Calculated properties

* CH₃CH₂I* → C₂H₅* + I* on acac-precovered Ru(0001) (2.5 acac/nm²), 1.59 nm² cell, acac: acetylacetonate: r2SCAN+rVV10//rev-vdW-DF2 (remark: the same calculation in rev-vdW-DF2 missed its lab check on clean surfaces' barriers; any barrier to entering the layer is left out) Ea,app (from the gas-phase reactant) -1.48 eV
* reaction Ir(MeCp)(cod)* → Ir(cyclo[C(CH2)CHCHCHCH])(cod)* + H* on Ir(111) precovered with 7.4 O per nm², 1.61 nm² cell, cod: 1,5-cyclooctadiene: r2SCAN+rVV10//rev-vdW-DF2 (remark: the same calculation in rev-vdW-DF2 missed its lab check on clean surfaces' barriers; any barrier to entering the layer is left out) Ea,app (from the gas-phase reactant) -0.65 eV
* reaction Rh(acac)(cod)* → Rh(cyclo[CH2CH2CHCHCH2CHCHCH])(acac)* + H* on Rh(211) precovered with 5.6 Al per nm², 1.78 nm² cell, acac: acetylacetonate, cod: 1,5-cyclooctadiene: r2SCAN+rVV10//rev-vdW-DF2 (remark: the same calculation in rev-vdW-DF2 missed its lab check on clean surfaces' barriers; the slab's lower magnetic state isn't used) Ea,app (from the gas-phase reactant) -2.65 eV
* dissociation of adsorbed Cp2MoH2 into adsorbed CpMoH2 and Cp on the Mo(110) surface bearing 6.8 O per square nanometre, 1.75 nm² cell: rev-vdW-DF2 (remark: this method missed its lab check on clean surfaces' barriers) Ea,app (from the gas-phase reactant) -3.65 eV